Simulation summary

According to r²SCAN, an isolated 1.83 nm thick (112) slab of Al3Ti (space group I4/mmm) (D0₂₂ (tI8) structure, thickness 8 atomic layers) (remark: magnetic here, unlike the bulk, perhaps spuriously) has a relaxed d_1,2 (top layer = 1) of 2.280 Å, a relaxed d_2,3 (top layer = 1) of 2.294 Å and a relaxed d_3,4 (top layer = 1) of 2.283 Å. At the HSE06 on r2SCAN geometries (VASP) level, substitutional Ca solute on the Cd site at the (0001) deformation fault (I2) in CdSe (space group P63mc) (q = 0, with respect to the same defect in the bulk) (remark: not checked against measurements) shows a site energy at 0.4 Å from the fault center toward the cation face (cubic stacking) of 0.033 eV and a relative defect energy ΔE at a cubic (k) site 3.1 Å from the fault mid-plane towards the anion-polar face of 0.013 eV. According to HSE06 on r2SCAN geometries, a Zn atom (bonded to 4 O; 2.09 Å from the defect) at an O vacancy (charge +2; the missing O was bonded to 4 Zn; nearest metals Zn at 2.1 Å, Zn at 2.4 Å, Zn at 2.5 Å, Zn at 3.1 Å and Zn at 3.2 Å) in non-crystalline In-Zn oxide of metal composition In:Zn = 1:5 (remark: such values missed their lab check; a learned potential made the glass; includes a lasting rearrangement of the glass) has a C_Q(⁶⁷Zn) of 39.2 MHz. At the r2SCAN+rVV10 level, the band of the Si-O stretch of OH bonded to Si (mixed with the bend of OH bonded to Si; motion of the slab's own bonds; 5 modes per cell) at the reacting site before the step O-H* + Hf(NEtMe)4 → O-Hf(NEtMe)3* + HNEtMe on α-cristobalite SiO2(101) surface with 4.9 single silanol groups per nm² (lateral cell size 1.6 nm²) (remark: such values missed their lab check in r2SCAN+rVV10) shows a lowest harmonic normal-mode frequency within the band of 891 1/cm and an upper end of the band's harmonic frequency range of 957 1/cm.